DFT results

At the TASK level, a Si vacancy near the interface of pseudomorphic Si0.75Ge0.25 on Si(001) (7.6 Å into the Si0.75Ge0.25 from interface 1, at a site bonded to 1 Ge + 3 Si) (remark: one site in one model; one charge is only metastable; the same calculation in HSE06 missed its lab check) shows a Fermi level position above the Si₀.₇₅Ge₀.₂₅ VBM where the stable charge state changes between +2 and +1 of -0.28 eV and a Fermi level position above the Si₀.₇₅Ge₀.₂₅ VBM where the stable charge state changes between +1 and 0 of -0.28 eV.

According to HISS, interstitial hydrogen near the interface of a HfO₂/SiO₂ stack on Si₀.₇₅Ge₀.₂₅(001) strained to the Si lattice (1.6 Å into the amorphous SiO2 from interface 1, the upper (001) face of Si0.75Ge0.25 against SiO2, bonded to 1 O at charge +1, bonded to 1 Si at charge -1) (remark: one site in one model; one charge is only metastable; a lower state of another sort isn't counted; its depth differs with its charge; the same calculation in HSE06 missed its lab check) has a Fermi level position above the Si₀.₇₅Ge₀.₂₅ VBM where the stable charge state changes between +1 and 0 of 1.31 eV.

At the r²SCAN level, H_i near the SiO₂/Si₀.₇₅Ge₀.₂₅(001) interface, Si₀.₇₅Ge₀.₂₅ strained to Si (3.9 Å from interface 2 inside Si₀.₇₅Ge₀.₂₅, charge-dependent bonding: 2 Si at +1, 1 Si at -1) (remark: one site in one model; the same calculation in HSE06 missed its lab check) shows a Fermi level position above the Si₀.₇₅Ge₀.₂₅ VBM where the stable charge state changes between +1 and -1 of 0.28 eV.